reaction Ru(dmpd)* + O* → Ru* + CH3C(CH2)CHC(CH2)(CH3)O* on Ru(10-15), dmpd: 2,4-dimethylpentadienyl; harmonic transition-state theory on optB88-vdW//rev-vdW-DF2 (remark: the same calculation in rev-vdW-DF2 missed its lab check on barriers; a much lower path may exist; an earlier saddle may be higher); log10 of the site-normalized forward rate constant in s⁻¹ at unit coverages, 200 °C -10.7; log10 of the site-normalized forward rate constant in s⁻¹ at unit coverages, 300 °C -6.6; log10 of the site-normalized forward rate constant in s⁻¹ at unit coverages, 400 °C -3.8; log10 of the site-normalized backward rate constant in s⁻¹ at unit coverages, 300 °C 7.8
loss of one F atom from adsorbed Mo(PF)F to the Mo(110) surface, leaving Mo(PF)* and F*; harmonic transition-state theory on optB88-vdW//rev-vdW-DF2 (remark: the same calculation in rev-vdW-DF2 missed its lab check on barriers); log10 k<sub>fwd</sub> (s⁻¹) at 200 °C 6.7; log10 k<sub>fwd</sub> (s⁻¹) at 300 °C 7.7; log10 k<sub>fwd</sub> (s⁻¹) at 400 °C 8.5; log10 of the site-normalized backward rate constant in s⁻¹ at unit coverages, 300 °C 10.2